Simulation summary

When an added oxygen atom in amorphous W$_{4}$N (averaged over structural models) is calculated with r2SCAN meta-GGA (remark: not checked against measurements; a learned potential made the glass), the zero-point correction to the activation energy of permeation (from triplet O2 gas) is 0.02 eV. When an added chlorine atom in amorphous Ta$_{2}$N (averaged over structural models) is calculated with r2SCAN meta-GGA (remark: not checked against measurements; a saddle's energy may be too low, if the glass itself settled; an unconverged hop may be higher; a cell of the glass isn't fully settled; a learned potential made the glass), the zero-point correction to the activation energy of permeation (from Cl2 gas) is 0.03 eV. We ran r2SCAN meta-GGA on an added nitrogen atom in amorphous Ti$_{37}$Al$_{27}$C$_{36}$ (averaged over structural models) (remark: not checked against measurements; a learned potential made the glass) and found that its zero-point correction to the activation energy of permeation (from N2 gas) is 0.00 eV.